Computed values

r²SCAN+rVV10 run on Ba5Sb2P (C2/c) finished: d ln M/d ln V = 0.01, bulk modulus −V(∂P/∂V) = 26.8 GPa